DFT results

Calculations on the point defect Ge_Al in aluminum nitride (AlN) (under +2.4% of biaxial strain in the (0001) plane, 1 in 36) with DFT (LDA) (remark: doubtful: it includes the strain energy of another functional's geometry) yield an energy of substitution of 4.7 eV.
Calculations on the (100) facet of tetragonal potassium hydrogen difluoride (11.2 Å film) with PBE0@PBE yield an ionization energy of 10.5 eV.
With DFT (LDA), we obtain for a 2D sheet of 3R-niobium disulphide (1 layer) a N(E) within ~0.2 eV of E_F of 0.846 states/eV per atom.
With DFT-PBEsol, we obtain for In5N2P3 (#160) a formation energy from the elements of 0.0 eV/atom.
Calculations on the (110) facet of cadmium telluride (CdTe) (9.4 Å film) with DFT-PBE yield a specific surface energy of 0.2 J m⁻².
Calculations on the (110) facet of zinc-blende tin carbide (#216) (8.9 Å film, hydrogen-capped) with PBE+D3 yield a calculated minimum direct band gap of 1.847 eV.
With SevenNet-0 (machine-learned potential), we obtain for the point defect B_C (site 2 of 5) in C5Si4Ti (#160) (1 in 20) an energy of substitution of 1.4 eV.
With DFT-PBEsol, we obtain for the (10-10) facet of diiron silicide (Fe2Si) (#164) (6.7 Å film) an electron work function of 4.7 eV.
Calculations on BGaSb2 (#160) with DFT-PBEsol yield an a-axis lattice constant of 3.990 Å, a lattice constant c of 19.95 Å, a crystal density of 5.870 g cm⁻³, an avg. NN distance r_NN of 2.372 Å and a shortest interatomic distance of 2.272 Å.
Calculations on a vanadium dopant on a tungsten site in SeTaTe3W (#156) (1 in 4) with rev-vdW-DF2 yield an energy of substitution of -0.7 eV.
Calculations on the (001) facet of beta-tin (#141) (8.7 Å film) with r2SCAN+rVV10 (remark: doubtful) yield a N(E) within ~0.2 eV of E_F of 0.453 states/eV per atom.
With PBE+rVV10L, we obtain for S2Se2TaW (#156) a N(E) within ~0.4 eV of E_F of 0.354 states/eV per atom.
With DFT (r2SCAN), we obtain for the (010) facet of CN3Zr4 (#12) (6.4 Å film) an electron work function of 3.6 eV.
Calculations on the (0001) facet of D019 Ni3Sn (6.4 Å film) with DFT-PBE yield a specific surface energy of 1.4 J m⁻².
With DFT (r2SCAN), we obtain for a neutral Se vacancy (site 2 of 8) in Cd5Hg2ZnSe8 (P1) (32-atom cell) a calculated widest DOS gap near the Fermi level E_F of 1.341 eV and a calculated energy gap between occupied and unoccupied states of 1.341 eV.
With DFT (r2SCAN), we obtain for the point defect Bi_Si (site 2 of 3) in ordered Sn1.5Si1.5N4 (#6) (1 in 6) (remark: doubtful) a net spin magnetic moment per cell of 0.499 μB and a largest atomic spin magnetic moment of 0.098 μB.